Calculated properties

According to SevenNet-l3i5 (machine-learned potential), Zn₂InAlO₅ (space group P6₃/mmc) has a formation energy from the elements of -1.91 eV atom⁻¹. According to DFT (PBE), Sr2SiN2Cl2 (space group C2/m) has a formation energy from the elements of -1.38 eV atom⁻¹. According to DFT (PBE), WPdSi (space group I4mm) has a formation energy from the elements of 0.00 eV atom⁻¹. At the DFT-LDA level, ordered Ga₀.₅Al₁.₅S₃ (space group Cm) shows a formation energy from the elements of -1.12 eV atom⁻¹. According to PBE+U, NiZnZrO₄ (space group C2) has a formation energy from the elements of -2.37 eV atom⁻¹. At the DFT-LDA level, GeSb₄Te₄ (space group P-3m1) shows a formation energy from the elements of -0.08 eV atom⁻¹. According to DFT (PBE), Sr₂ZrHfO₆ (space group Amm2) (remark: doubtful: it includes the strain energy of another functional's geometry) has a formation energy from the elements of -3.27 eV atom⁻¹. At the r2SCAN+D3(BJ) level, ordered SnS₁.₄Se₀.₆ (space group P3m1) (30% unlike-species pairs, P3m1 ordering) shows a formation energy from the elements of -0.54 eV atom⁻¹. At the RPBE level, rock-salt ZnS (space group Fm-3m) (remark: doubtful: it includes the strain energy of another functional's geometry) shows a formation energy from the elements of -0.41 eV atom⁻¹. As measured, ZnS (zincblende, F-43m) has a formation enthalpy of -206 kJ/mol, or -1.068 eV/atom (298.15 K). At the DFT (PBE) level, V₂MnGeP (space group P6₃/mmc) shows a formation energy from the elements of -0.33 eV atom⁻¹. According to DFT (PBEsol), MnFePd6 (space group P4/mmm) has a formation energy from the elements of -0.14 eV atom⁻¹. At the MACE-MPA-0 (machine-learned potential) level, ordered Mg₀.₇₅Zn₀.₂₅S (space group P-6m2) shows a formation energy from the elements of -1.20 eV atom⁻¹. According to DFT (PBEsol), Ag₆Cl₅I (space group Cmmm) has a formation energy from the elements of -0.39 eV atom⁻¹. According to DFT (PBEsol), ordered Si₀.₅Sn₀.₅ (space group R3m) has a formation energy from the elements of 0.14 eV atom⁻¹. At the DFT-LDA level, Pb₃SnO₄ (space group I4mm) (remark: doubtful: it includes the strain energy of another functional's geometry) shows a formation energy from the elements of -1.36 eV atom⁻¹. According to r2SCAN meta-GGA, NaLiBi₂O₆ (space group R3) (remark: doubtful: it includes the strain energy of another functional's geometry) has a formation energy from the elements of -1.30 eV atom⁻¹.